formula; symmetry; system; functional; remark; result
nisbite (NiSb2); -; (0 0 1) facet, 7.8 Å film; DFT-LDA; -; DOS within ~0.2 eV of E_F 0.566 states/eV per atom
ordered NiGe0.5Si0.5; Pmm2; (1 1 0) facet, 4.6 Å film; DFT-LDA; -; DOS within ~0.2 eV of E_F 0.389 states/eV per atom
Nb2CN; P3m1; (11-20) surface, 4.9 Å film; DFT (PBE); -; DOS within ~0.2 eV of E_F 0.359 states/eV per atom
PtFe3; -; (111) film, about 8 Å thick; r2SCAN meta-GGA; -; "DOS within ~0.2 eV of E_F 1.100 states/eV per atom; spin polarization around the Fermi energy -66.88 %; largest single-site spin moment (m_max) 3.152 μ_B"
FeB-type YNi; -; (0 0 1) facet, 5.4 Å film; r2SCAN meta-GGA; -; DOS within ~0.2 eV of E_F 0.516 states/eV per atom
TiPdGe; P-62m; -; DFT (PBE); doubtful; DOS within ~0.2 eV of E_F 0.496 states/eV per atom
MoReS2Te2; Cm; 2D sheet, 2 layers; PBE+D3(BJ); -; DOS within ~0.2 eV of E_F 0.431 states/eV per atom
WC-type WN; -; (11-20) facet, 7.1 Å film; DFT-LDA; -; DOS within ~0.2 eV of E_F 0.646 states/eV per atom
NbW; Cmme; -; DFT (PBEsol); -; DOS within ~0.2 eV of E_F 0.610 states/eV per atom
face-centered cubic Au; -; (0 0 1) facet, 6.1 Å film; PBE+D3; -; DOS within ~0.2 eV of E_F 0.253 states/eV per atom
CuSnO2; P4mm; 2D sheet, 2 layers; DFT (PBEsol); doubtful; DOS within ~0.2 eV of E_F 0.369 states/eV per atom
Cu4Al; R-3m; (10-11) facet, 6.8 Å film; DFT-LDA; -; DOS within ~0.2 eV of E_F 0.311 states/eV per atom